- NbNiSi4Zr2 [Pm]: DFT (PBE) cell volume per atom 15.9 A^3/atom
- GaInSeTe, isolated sheet, parallel bilayer, Se-on-Te stacking: PBE0@PBE calculated band gap 1.42 eV
- SeSnTe, isolated sheet: DFT-LDA electronic density of states near the Fermi level (within about 0.2 eV) 0.438 states/eV per atom
- Sb2SeTe2, isolated sheet, parallel bilayer, Te-on-Se stacking: HSE06@PBE (remark: doubtful) EA 4.72 eV